Simulation summary

- TaGe<sub>2</sub> in P6<sub>2</sub>22, #180, (0001) slab, 6.7 Å thick: DFT-PBEsol average nearest-neighbor distance ⟨d<sub>NN</sub>⟩ 2.648 Å, height difference between the highest and lowest nuclei in the film 4.808 Å, shortest interatomic distance 2.566 Å
- As<sub>2</sub>SSe<sub>2</sub> in Cm, #8: DFT (LDA) hole effective mass m<sub>h</sub>* harmonically averaged over directions 0.323 m0